Task: estimate the r2SCAN-D4//ωB97X-D3(BJ) result for the gas-phase dissociative electron attachment e⁻ + SiCl2(NMe2)2 → SiCl(NMe2)2⁻ + Cl (remark: not checked against measurements).
Answer: thermochemical threshold energy at 0 K 3.33 eV

Q: What does r2SCAN with HSE06 band edges give for a molybdenum atom occupying a cadmium lattice site (MoCd) in zinc-blende CdS (F-43m) (remark: a further charge may be stable)?
A: The highest stable charge is 2 e and the lowest stable charge is 0.00 e.

Task: estimate the LDA on r2SCAN+rVV10 geometries result for the 12-cation-layer α-Al2O3(10-10) slab (corundum, R-3c) in vacuum (planes indexed using lattice constants 4.8, 4.8, 13.0 Å, after adsorption of 3 NH3 on each face of the 62 Å² cell) (remark: not checked against measurements).
Answer: surface energy (mean of both faces, relative to the crystal and free NH3 at 0 K) 1.00 J/m², energy relative to the bulk α (corundum, R-3c) phase and free NH3 at 0 K 160.8 meV per cation and energy change from the bare film (per NH3 taken up, negative if favorable) -2.040 eV

Task: estimate the DFT-PBEsol result for the band of the antisymmetric deformation of SiH3 bonded to Ge (2 modes per cell) at the reacting site after the step SiH4(g) → SiH3* + H* (at the two atoms of one dimer (bare Si and bare Ge)) on Si(001)-(2×1) surface terminated with hydrogen except at the reaction site (lateral cell size 2.4 nm²) (remark: not checked against measurements; the product may have lower forms).
Answer: infrared intensity (per cell, field normal to the surface) 1.5 km/mol